Calculated properties

[r2SCAN] zinc-blende Si0.5Ge0.5, +2% equibiaxial strain in (110): calculated energy band gap = 0.62 eV [experiment: Si0.5Ge0.5 (alloy, amorphous): optical gap 1.45 eV (film, hydrogenated a-Si,Ge:H, about 50 at.% Ge, glow discharge, Tauc plot)]
[optB88-vdW] CuHfZnZr in P4mm, no. 99: enthalpy of formation = -0.19 eV atom⁻¹
[HSE06] ZrAl3-type InPd3 in I4/mmm, no. 139, -2% equibiaxial strain in (100): lowest optical-branch frequency at the BZ center (negative for an imaginary mode) = 99.48 cm^-1
[HSE06+D3] As2Bi4S3 in P-3m1, no. 164: calculated energy band gap = 0.94 eV